compound & symmetry & method & mass per unit volume [g cm⁻³] & energy relative to competing phases [meV/atom] & cohesive energy [eV per atom] & DOS(EF) [per eV per atom] \\
\hline
NaAuSn & Pnma & r2SCAN meta-GGA & 8.04 & -36 & 2.97 & 0.23 \\